Simulation summary

DFT (r2SCAN) gives nickel in an interstitial position (Ni_i) in baddeleyite-type HfO2 (remark: a lower state may be missing) a number of unpaired electrons per defect of charge +3 of 1, a number of unpaired electrons per defect of charge +2 of 0.0, a number of unpaired electrons per defect of charge +1 of 1, a number of unpaired electrons per defect of charge 0 of 0.0, a m_loc(Ni), q = +3, PAW-sphere projection of 0.85 μ_B and a m_loc(Ni), q = +1, PAW-sphere projection of 0.86 μ_B.
harmonic transition-state theory on rev-vdW-DF2 predicts that CC(O)CHC(C)O* → CHC(C)O* + CCO* on Rh(211) precovered with 5.6 O atoms/nm² (A = 1.07 nm²) (remark: this method missed its lab check on clean surfaces' barriers; the layer rearranges into a higher form than its reference, and a lower one may exist; the search may have missed a lower arrangement of the layer) has a lg(k_fwd/s⁻¹) at 200 °C of 3.9, a lg(k_fwd/s⁻¹) at 300 °C of 5.6, a lg(k_fwd/s⁻¹) at 400 °C of 6.8 and a log10 of the backward rate constant in site⁻¹ s⁻¹ at 300 °C and unit coverages of 2.6.
rev-vdW-DF2 gives the fragmentation of surface-bound Al(CH3)3 into surface-bound Al(CH3)2 and CH3 on NiAl(110) with Al/Ni termination and a pre-existing Ni adlayer of 22.4 atoms nm⁻² (A = 0.94 nm²) (remark: this method missed its lab check on clean surfaces' barriers; the surface itself rearranges; the program warned about an electronic state; the layer rearranges into a higher form than its reference, and a lower one may exist; an adsorbed state may be short-lived) an energy barrier for the surface reaction from the adsorbed initial state of 0.13 eV.
r2SCAN+rVV10 predicts that cation–anion codoped Pca2₁ HfO2 (Y on 12.5% of cation sites, F on 6.25% of anion sites) (zero external stress, single Hf28Y4O60F4 SQS cell, concerted ferroelectric switching via tetragonal geometry) has a saddle-point volume per cation site of 33.89 Å^3 and a computed band gap (at the transition state) of 5.1 eV.
r2SCAN+rVV10 predicts that a Hf atom (in C6H18HfN3; bonded to 3 N, and to 2 O of the surface) of the adsorbed product of the step O-H* + HfCp(NMe2)3 → O-Hf(NMe2)3* + CpH on α-cristobalite SiO2(101) surface with 4.9 single silanol groups per nm² (adsorbed at a surface density of 0.61 × 10¹⁴ per cm²) (remark: the product may have lower forms) has a shortest Hf–N bond of 2.02 angstrom, a longest Hf–N bond length of 2.12 angstrom, a distance from Hf to the nearest surface O atom of 1.98 angstrom, a length of the longest bond from hafnium to surface oxygen of 2.54 angstrom and a height above the topmost non-hydrogen atom of the adsorbate-free surface of 1.3 angstrom.
r2SCAN+rVV10 gives Hf(NEtMe)4 adsorbed on bare CoSi2(111), ending in a Si-Co-Si trilayer (associative (non-dissociative) adsorption at 0.91 nm⁻²) a net charge of the adsorbed species by Bader partitioning of -0.70 e and a work function change upon adsorption of -2.09 eV.
PBE0-D3(BJ) gives the gas-phase reaction AlH3(NEtMe2) + HF → AlH2F(NEtMe2) + H2 a modulus of the imaginary harmonic frequency of the transition structure of 577 1/cm, a breaking F-H bond length in the transition state of 1.101 angstrom, a breaking Al-H bond length in the transition state of 1.770 angstrom, an interatomic distance of the forming hydrogen-hydrogen bond in the transition structure of 1.087 angstrom and a forming Al-F bond length in the transition state of 2.021 angstrom.
r2SCAN + Boltzmann transport with a constant mean free path predicts that LaNi2AsN (space group Cmcm) (r2SCAN structure, axes a < c < b) (remark: this method missed its lab check; a component's sign depends on the scattering that is assumed; the bands' parts of the mean Hall coefficient nearly cancel, so unequal scattering could change even its sign) has an ordinary Hall coefficient R0 at 295 K in a weak field parallel to a (negative for electron-like carriers) of 0.926 ×10⁻¹⁰ m³/C, an ordinary RH (B ∥ b, B → 0, 295 K) of -0.437 ×10⁻¹⁰ m³/C, an ordinary weak-field Hall coefficient at 295 K with the field along the c axis (negative for electron-like carriers) of -1.39 ×10⁻¹⁰ m³/C and an ordinary ⟨RH⟩ (295 K, B → 0, orientation average) of -0.301 ×10⁻¹⁰ m³/C.
HSE06 + one-dimensional multiphonon theory gives a silver-for-gallium substitution (Ag_Ga) in GaN (spin state with total moment 2 μB for defect charge 0 and 1 μB for defect charge -1) (remark: from an extrapolated curve; other routes probably dominate; such values missed their lab check badly, and real capture can be far faster) a hole capture cross section by direct multiphonon emission at 300 K for the defect in charge state -1 of 3.3e-17 cm², a hole capture cross section by direct multiphonon emission at 150 K for the defect in charge state -1 of 2.5e-17 cm², a hole capture cross section by direct multiphonon emission at 450 K for the defect in charge state -1 of 6.6e-17 cm², a direct multiphonon rate coefficient for hole capture at T = 300 K into the defect with initial charge q = -1 of 3.3e-10 cm³/s and an apparent activation energy Eσ for hole capture at charge -1, from the cross-section near 300 K of 0.03 eV.
r2SCAN+rVV10 predicts that the reaction Hf(OtBu)4 → C16H35HfO4* + H* (by C-H scission; Hf(OtBu)4 = tetrakis(tert-butoxo)hafnium) at a full inhibitor layer of bis(dimethylamino)dimethylsilane (bound by SiMe2(NMe2)2 → SiC6H17N2* + ½ H2; 1.9 per nm²) on bare Ru(0001) surface (supercell area of 1.57 nm²) (remark: the inhibitors move aside, over an unknown barrier) has a transition-state C–H distance (reacting atoms) of 1.60 angstrom, a transition-state H–Ru distance (reacting atoms) of 1.71 angstrom and a transition-state C–Ru distance (reacting atoms) of 2.34 angstrom.
RPBE on rev-vdW-DF2 geometries gives one Ti atom on free-standing pristine monolayer 1H-NbS2 (remark: not checked against measurements) a trans-sheet penetration energy barrier measured from the as-landed position of 3.23 eV.
r2SCAN with HSE06 band edges gives nickel in an interstitial position (Ni_i) in tetragonal ZrO2 (remark: a further charge may be stable; a lower state may be missing) a q_max (stable charge states) of 4 e and a lowest stable charge state of 0.00 e.